DD-r²SCAN predicts that the zinc-copper pair ($\mathrm{Zn_{Si}}$–$\mathrm{Cu_{i}}$) in Si (μ$_{tot}$(q = +1) = 2 μB, μ$_{tot}$(q = 0) = 1 μB) (remark: the spin is unsure; the carrier changes its orbital on the way; from an extrapolated curve; such barriers missed their lab check, and real ones can be far lower) has a classical capture barrier from the configuration-coordinate curves (hole capture at charge 0) of 0.00 eV and a Marcus capture barrier (hole capture at charge 0) of 0.00 eV.

HISS gives a substitutional carbon impurity at the oxygen site in baddeleyite (ZrO$_{2}$) (O site in a shell of 3 Zr, mean radius 2.09 Å, charge states +4 and +3 with net moments of 0 μB and 1 μB respectively) (remark: it has rearranged away from the named sites; from an extrapolated curve; such barriers missed their lab check, and real ones can be far lower) a classical capture barrier from the configuration-coordinate curves (electron capture at charge +4) of 0.64 eV.

HSE gives interstitial O in cubic Y2O3 (Ia-3) (net spin 1 μB at charge -1 and 0 μB at charge -2) (remark: one charge is never the lowest (negative U); such barriers missed their lab check, and real ones can be far lower) a classical capture barrier from the configuration-coordinate curves (electron capture at charge -1) of 0.65 eV and a Marcus capture barrier (electron capture at charge -1) of 1.09 eV.

r²SCAN gives a vacant calcium site in CaF$_{2}$ (Fm$\bar{3}$m) (μ$_{tot}$(q = -1) = 1 μB, μ$_{tot}$(q = -2) = 0 μB) (remark: from an extrapolated curve; such barriers missed their lab check, and real ones can be far lower) a classical capture barrier from the configuration-coordinate curves (hole capture at charge -2) of 0.00 eV.